Calculated properties

Compound; Symmetry; observed; Functional; Result
oldhamite (CaS); -; band gap = 4.4 eV; r2SCAN; theoretical electronic band gap 2.80 eV
ScCo5; F-43m; -; r2SCAN; cell volume per atom 12.5 Å³/atom